[RPBE//r²SCAN+rVV10] LaF3(0001), reaction La(TMEDA)* + 3 F* → La vacancy + LaF3(TMEDA)(g) (TMEDA = tetramethylethylenediamine) at a top La atom (originally bonded to 9 F), 1.33 nm² cell (remark: not checked against measurements): desorption energy of the etch product = 1.70 eV
[rev-vdW-DF2] CH3N(CH3)CH2CHCH2 on Al-terminated θ-CuAl2(001) (remark: this method missed its lab check): adsorption energy (negative if bound) = -1.93 eV, formation energy (against CH4(g), NH3(g) and H2(g)) = 3.41 eV
[HSE06 on r²SCAN geometries] amorphous oxide with a metal composition of In:Ga:Zn = 10:1:1, O atom (bonded to 3 In at 2.10 to 2.13 Å), non-defective cell, melt-quench realization 4 (remark: such values missed their lab check; a learned potential made the glass): quadrupole coupling C_Q of ¹⁷O = 3.58 MHz
[transition-state theory on optB88-vdW//r²SCAN+rVV10] bare Ru(0001), reaction Ta(NMe2)5 → Ta(NMe2)4* + NMe2* (Ta(NMe2)5 = pentakis(dimethylamido)tantalum) at a full inhibitor layer of (dimethylamino)trimethylsilane (bound by SiMe3(NMe2) → SiC5H14N* + ½ H2; 1.9 per nm²), less one molecule per cell,, 1.57 nm² cell, gas at 10 Pa (remark: not checked against measurements; an unconfirmed saddle; with estimated vibrations): log10 of the rate constant of the reaction from the adsorbed state in s⁻¹ (250 °C) = -1.5